DFT results

| Crystal | Theory | Remark | Result |
|---|---|---|---|
| a single Pt adatom at a B step (with a triangular microfacet) of Pt(111) | transition-state theory on RPBE with PBEsol's prefactor | the same calculation in r2SCAN+rVV10 missed its lab check on barriers; the program warned about an electronic state | rate constant k(25 °C) per path for terrace hops 5.4e+07 s⁻¹; rate constant k(100 °C) per path for terrace hops 4.4e+08 s⁻¹; rate constant k(250 °C) per path for terrace hops 4.8e+09 s⁻¹; rate constant k(400 °C) per path for terrace hops 1.8e+10 s⁻¹ |
| Ir/Ir(111), single adatom at a B-type step with alternating Ir and In edge atoms | transition-state theory on PBEsol with r²SCAN+rVV10's prefactor | the same calculation in r2SCAN+rVV10 missed its lab check on barriers; the adatom is metastable, as it's lower once it enters or rearranges the surface; the added element's arrangement is assumed | rate constant k(25 °C) per path for terrace hops 930000 s⁻¹; rate constant k(100 °C) per path for terrace hops 1.8e+07 s⁻¹; rate constant k(250 °C) per path for terrace hops 5e+08 s⁻¹; rate constant k(400 °C) per path for terrace hops 3.2e+09 s⁻¹ |
| single Cu adatom at an A-type step on Cu(111) with 50% Ni in the edge row, at every other site | transition-state theory on PBEsol with r²SCAN+rVV10's prefactor | the same calculation in r2SCAN+rVV10 missed its lab check on barriers; the added element's arrangement is assumed; only a scale, as the barrier is under 3 kT | rate constant k(25 °C) per path for terrace hops 1.2e+11 s⁻¹; rate constant k(100 °C) per path for terrace hops 2.1e+11 s⁻¹; rate constant k(250 °C) per path for terrace hops 4e+11 s⁻¹; rate constant k(400 °C) per path for terrace hops 5.7e+11 s⁻¹ |
| isolated Al adatom at the A step of stepped Ru(0001) (square microfacet) | transition-state theory on r²SCAN+rVV10 with PBEsol's prefactor | this method missed its lab check on barriers; the slab's magnetism may be an artefact | rate constant k(25 °C) per path for terrace hops 1.1e+09 s⁻¹; rate constant k(100 °C) per path for terrace hops 5.8e+09 s⁻¹; rate constant k(250 °C) per path for terrace hops 3.7e+10 s⁻¹; rate constant k(400 °C) per path for terrace hops 1e+11 s⁻¹ |
| single Rh adatom at an A-type step on Rh(111) with 50% Ta in the edge row, at every other site | transition-state theory on r²SCAN+rVV10 with PBEsol's prefactor | this method missed its lab check on barriers; the slab's magnetism may be an artefact; the added element's arrangement is assumed | rate constant k(25 °C) per path for terrace hops 5.5e+08 s⁻¹; rate constant k(100 °C) per path for terrace hops 2.9e+09 s⁻¹; rate constant k(250 °C) per path for terrace hops 2e+10 s⁻¹; rate constant k(400 °C) per path for terrace hops 5.6e+10 s⁻¹ |
| single Ag adatom at a close-packed step of Mo(110) | transition-state theory on RPBE with r²SCAN+rVV10's prefactor | the same calculation in r2SCAN+rVV10 missed its lab check on barriers | rate constant k(25 °C) per path for terrace hops 4.8e+09 s⁻¹; rate constant k(100 °C) per path for terrace hops 1.3e+10 s⁻¹ |
| single Ru adatom at a close-packed step of W(110) | transition-state theory on PBEsol with r²SCAN+rVV10's prefactor | the same calculation in r2SCAN+rVV10 missed its lab check on barriers | rate constant k(25 °C) per path for terrace hops 0.00014 s⁻¹; rate constant k(100 °C) per path for terrace hops 0.24 s⁻¹; rate constant k(250 °C) per path for terrace hops 1200 s⁻¹; rate constant k(400 °C) per path for terrace hops 130000 s⁻¹ |
| adsorbed Mo monomer at a type-B step (triangular microfacet) on Au(111) | transition-state theory on RPBE with r²SCAN+rVV10's prefactor | the same calculation in r2SCAN+rVV10 missed its lab check on barriers; the adatom is metastable, as it's lower once it enters or rearranges the surface | rate constant k(25 °C) per path for terrace hops 2.2e+10 s⁻¹; rate constant k(100 °C) per path for terrace hops 4.9e+10 s⁻¹ |
| lone Ni adatom at a B-type step edge on the Ni(111) surface | transition-state theory on RPBE | the same calculation in r2SCAN+rVV10 missed its lab check on barriers; only a scale, as the barrier is under 3 kT | rate constant k(250 °C) per path for terrace hops 2.2e+11 s⁻¹; rate constant k(400 °C) per path for terrace hops 3.7e+11 s⁻¹ |